Computed values

Pd9Ge2Bi (space group P4/mmm) by r²SCAN -> spectral width of the hyperbolic regime 0.00 eV, mean interband ε″ (800–2500 nm) 35
Cs2UOBr5 (space group I4mm) by r²SCAN+U shifted to the HSE06 gap -> refractive index perpendicular to the c axis at 589 nm 1.77, refractive index nc at 589 nm 1.78
Cu2InGa2 (space group P63/mmc) by r²SCAN -> spectral width of the hyperbolic regime 0.00 eV, mean interband ε″ (800–2500 nm) 46
C16H16N2OS (space group P-1) by r²SCAN+rVV10 -> electron effective mass 5.30 m0
Y3ScNi8 (space group R3m, rhombohedral) by r²SCAN -> unscreened Drude ħω_p 2.85 eV, lowest plasmon energy 10.72 eV, Q_LSP (−ε′/ε″) at 633 nm 0.43, solar absorptance of an opaque sample 36 %, light transmittance τv of a 10 nm layer 22 %, spectral width of the hyperbolic regime 0.00 eV
Mg2Pd2Ga3 (space group C2/m, monoclinic) by r²SCAN -> stiffness matrix element C44 63.3 GPa, stiffness matrix element C55 46.8 GPa, stiffness matrix element C66 31.0 GPa, stiffness matrix element C15 -0.2 GPa, stiffness matrix element C25 -1.0 GPa, stiffness matrix element C35 30.0 GPa
AgPu(SO4)2 (space group C2/m, monoclinic) by r²SCAN+U -> formation enthalpy -1.91 eV atom⁻¹
La4AsP2S (space group Imma) by r²SCAN+rVV10 -> elastic shear modulus 47.3 GPa, Young modulus 118 GPa, Poisson ratio (ν) 0.25, D_calc 5.47 g/cm³, bulk modulus B 78.9 GPa, elastic anisotropy (universal index) 0.91
Y3Co8Cu (space group R3m, rhombohedral) by r²SCAN -> V/N 14.6 Å³ per atom
Ba2AlSbS5 (space group Pnma) by r²SCAN + spin-orbit coupling -> valence-band spin-splitting energy 0.00 meV, valence-band spin-splitting coefficient α 0.00 eV Å, conduction band spin-splitting energy 0.00 meV, conduction-band spin-splitting coefficient α 0.00 eV Å
Nb2RhGa (space group Pmmm, orthorhombic) by r²SCAN -> average QTAIM charge of Nb 0.77 e, average QTAIM charge of Rh -1.13 e, average QTAIM charge of Ga -0.42 e
La4SnGeTe2 (space group P2/m, monoclinic) by r²SCAN+rVV10 -> solar absorptance of an opaque sample 62 %, light transmittance τv of a 10 nm layer 41 %, spectral width of the hyperbolic regime 0.00 eV, mean interband ε″ (800–2500 nm) 14
Rb2Cu2PuS4 (space group C2/m, monoclinic) by r²SCAN -> calculated energy gap 0.34 eV
Pb2AuI7 (space group P-1, triclinic) by r²SCAN+rVV10 shifted to the HSE06 gap -> n∞ 2.81, electronic dielectric constant 7.87, optical constant n at 589 nm 2.92, optical birefringence (λ → ∞) 0.832, optical birefringence at 589 nm 1.099, energy at which direct absorption first reaches 1 per micrometre 1.53 eV
Ag3OsI2F6 (space group C2/m, monoclinic) by r²SCAN shifted to the HSE06 gap -> calculated offset of the absorption onset above the band gap 0.08 eV, energy at which direct absorption first reaches 10 per micrometre 4.83 eV, α_direct at λ = 589 nm 2.2 per μm, ideal solar cell efficiency η (thickness L = 0.5 μm, direct absorption) 20.7 %
Sc6Si2BiSe3 (space group C2/m, monoclinic) by r²SCAN -> unscreened Drude ħω_p 3.00 eV, unscreened plasma energy (minimum over polarisation directions) 2.78 eV, lowest plasmon energy 17.01 eV, solar absorptance of an opaque sample 58 %, light transmittance τv of a 10 nm layer 36 %, spectral width of the hyperbolic regime 0.00 eV
C10H13BrO4S (space group P-1, triclinic) by r²SCAN -> r²SCAN energy gap without spin-orbit interaction 3.93 eV
KCr(C2O4)2·2H2O (space group C2/m, monoclinic) by r²SCAN+U -> Pugh's ratio B/G 1.83, longitudinal wave speed cL 4.22 km/s, transverse speed of sound 2.37 km/s, mean sound velocity vm 2.64 km/s, Debye temperature (ΘD) 346 K, minimum phonon thermal conductivity 0.97 W/(m K)
Sc3Pd2Si3 (space group Cmcm, orthorhombic) by r²SCAN -> average QTAIM charge of Sc 1.58 e, average QTAIM charge of Pd -1.24 e, average QTAIM charge of Si -0.75 e
Cs3HIBr (space group P21/m, monoclinic) by r²SCAN+rVV10 -> Vzz at the H nucleus 0.01 ×10²¹ V/m², ηQ(H) 0.76, H NQCC (absolute value) 0.0007 MHz, highest-frequency H NQR line 0.0007 MHz, Vzz at the I nucleus -1.48 ×10²¹ V/m², ηQ(I) 0.91
Hf4Ru7Ge6 (space group Im-3m) by r²SCAN -> formation enthalpy -0.65 eV atom⁻¹
post-perovskite Fe2O3 (space group Cmcm) by GW (G0W0@r²SCAN) -> calculated energy gap 1.56 eV; vs observed: Fe2O3 (α, R-3c): band gap 2.2 eV (pure)
CaLaCuSe2S (space group Cmcm, orthorhombic) by r²SCAN -> electron DOS effective mass 0.93 m0, CB effective density of states at 300 K 2.3e+19 cm^-3, energy separation to the next conduction band 0.25 eV, effective mass of a hole (m*h) 1.8 m0, density of states effective mass of holes 2.1 m0, 300 K effective density of valence-band states NV 7.4e+19 cm^-3
Sr2PdGa3 (space group Pmm2, orthorhombic) by r²SCAN -> imaginary part of the interband dielectric function at 3 eV 7.8, imaginary part of the interband dielectric function at 5 eV 4.8